amorphous Ga-Zn oxide (Ga:Zn = 1:5), Zn atom (bonded to 4 O; 3.51 Å from the defect) at an O vacancy holding one H (charge -1; as H on metal; the missing O was bonded to 1 Ga and 3 Zn; nearest metals Ga at 1.7 Å, Zn at 1.8 Å, Zn at 2.3 Å, Zn at 2.6 Å and Zn at 3.1 Å) | HSE06 on r²SCAN geometries (remark: such values missed their lab check; a learned potential made the glass; it may ionize in a larger cell; metals trap two of the electrons, and in HSE06 such forms are almost never as stable as charge +1) | zinc-67 quadrupolar coupling C_Q: -25.1 MHz
gas-phase dissociative electron attachment e⁻ + NiMe2(cod) → NiMe(cod)⁻ (rearranged) + CH3, cod: 1,5-cyclooctadiene | ωB97M-V//ωB97X-D3(BJ) (remark: not checked against measurements) | 0 K thermochemical limit for the reaction: 1.56 eV
amorphous Ga-Zn oxide (Ga:Zn = 5:1), H atom (neighbours Ga at 1.60 Å (which has 3 O), Ga at 1.77 Å (4 O); nearest O at 2.39 and 2.66 Å) at an O vacancy holding one H (charge +1; as H on metal; the missing O was bonded to 3 Ga; nearest metals Ga at 1.9 Å, Ga at 2.0 Å, Ga at 2.3 Å, Ga at 3.4 Å and Ga at 3.4 Å) | HSE06 on r²SCAN geometries (remark: such values missed their lab check, which had only other elements; a learned potential made the glass) | electric quadrupole coupling constant C_Q of the ²H nucleus: 0.108 MHz | asymmetry parameter of the nuclear quadrupole interaction: 0.07
α-cristobalite SiO₂(101) surface with 4.9 single silanol groups/nm², reaction O-Zr(NEtMe)3* → O-Zr(NEtMe)(NMeCHMe)* + HNEtMe (hydrogen transfer between ligands; following O-H* + Zr(NEtMe)4 → O-Zr(NEtMe)3* + HNEtMe; the grafted Zr is bonded to one O and one OH of the surface), simulation cell of area 1.63 nm² | rev-vdW-DF2//r²SCAN+rVV10 (remark: not checked against measurements) | activation energy Ea: 1.26 eV